r2SCAN+rVV10 gives one Ne atom on free-standing monolayer 1H-MoS2 with a vacancy of one Mo and three of its S neighbours (cut from the upper face) (remark: the defect has reconstructed, with an atom moved to another site) a ΔZPVE at the translocation transition state (free gas as reference) of 0.031 eV. TASK on r2SCAN geometries predicts that Si₃Ge (P-4m2) doped with oxygen to 7.5×10²⁰ cm⁻³ (2.08% of the silicon sites) (ordered alloy host, neutral dopants in a periodic supercell, site with 2 Si and 2 Ge neighbors, lattice fixed at undoped r2SCAN values, C_2v site, without spin-orbit coupling) (remark: not checked against measurements) has a height of the conduction valley at 0.33 of the Γ-to-Z distance above the conduction band minimum in the pristine host of 0.254 eV. RPBE-D3//r2SCAN+rVV10 predicts that adsorbed CF₂ on Ge(111):H with every surface Ge site bearing one H (coverage 0.80 per nm², reacted: CHF2 (with H from the surface, on Ge)) (remark: not checked against measurements; other products may be lower) has a reactive chemisorption energy, gas-phase reference (negative = exothermic) of -2.43 eV. harmonic transition-state theory on r2SCAN+rVV10//rev-vdW-DF2 gives the surface reaction SiIOCH₃(a) → SiOCH₃(a) + I(a) on the Si termination of HfSi(210) (unit cell axes b < c < a) (remark: the same calculation in rev-vdW-DF2 missed its lab check on barriers) a log10(k_f/s⁻¹) at 200 °C of 11.3, a log10(k_f/s⁻¹) at 300 °C of 11.6, a log10(k_f/s⁻¹) at 400 °C of 11.8 and a log₁₀(k_−1/s⁻¹), reverse step, per site with θ = 1 for each reacting adsorbate, T = 300 °C of 11.5.